Simulation summary

Compound, Symmetry, Method, Real permittivity ε′ at 633 nm, Im(ε) at 633 nm
CaMgGa4, "P-6m2, No. 187", DFT-r2SCAN, 23, 42
Ba2Pt6GeB, "R-3m, No. 166", DFT-r2SCAN, 0.94, 17
SrPdZn6, "P4/mmm, No. 123", DFT-r2SCAN, -22, 13
TiAlGe, "Cmcm, No. 63", DFT-r2SCAN, 9.3, 26
ScPt2Zn, "I4/mmm, No. 139", DFT-r2SCAN, -2.2, 21
NbNi4Rh, F-43m, DFT-r2SCAN, -5.7, 34
Fe4Pt, "I4/m, No. 87", DFT-r2SCAN, -7.5, 20
ZrRhPdSn, "F-43m, No. 216", DFT-r2SCAN, 10, 14
TaVMo2, "P4/mmm, No. 123", DFT-r2SCAN, 0.23, 22
Pd5GaBi, "P4/mmm, No. 123", DFT-r2SCAN, -13, 27
Ba2Au3Ga4Ge, "P-4m2, No. 115", DFT-r2SCAN, -7.1, 18
Zr9Nb4O3, "P6_3/mmc, No. 194", DFT-r2SCAN, -1.9, 28
YRh2Sn, "P6_3/mmc, No. 194", DFT-r2SCAN, -5.9, 17
HfPd5Pt6, "P2/m, No. 10", DFT-r2SCAN, -14, 23
Hf2ZrBi, "P2_1/m, No. 11", DFT-r2SCAN, 2.8, 18
YScPd4Al2, "P-6m2, No. 187", DFT-r2SCAN, -3.9, 8.2
TaPd2Pt, "I4/mmm, No. 139", DFT-r2SCAN, 21, 23
CaScCu2Si2, "P-3m1, No. 164", DFT-r2SCAN, 6.7, 22
Mg3HfRh4, "P4/mmm, No. 123", DFT-r2SCAN, -2.9, 21
SrNi4Ge4, "I4/m, No. 87", DFT-r2SCAN, 2.3, 30
MgIn5, "Cmmm, No. 65", DFT-r2SCAN, -43, 15
Cu5Au, "P4/mmm, No. 123", DFT-r2SCAN, -10, 9.1
Cu6InAl6, "Immm, No. 71", DFT-r2SCAN, -16, 28
Ba2PdGa10, "I4/mmm, No. 139", DFT-r2SCAN, -1.4, 21
MgGaAl, "Pnma, No. 62", DFT-r2SCAN, 0.48, 48
YScTe2, R-3m, r2SCAN+rVV10, -1.8, 2.9
YAlSi, "P-6m2, No. 187", DFT-r2SCAN, 1.1, 33
HfRh2Ag, "P4/mmm, No. 123", DFT-r2SCAN, 24, 22
Mg5PdAl, "P4/mmm, No. 123", DFT-r2SCAN, -21, 23
Ag2Zn2Al3, "C2/m, No. 12", DFT-r2SCAN, -21, 36
Sr3ZnAl3, C2/m, DFT-r2SCAN, -1.9, 16
CrFe4Rh5, "P4/mmm, No. 123", DFT-r2SCAN, 5.4, 34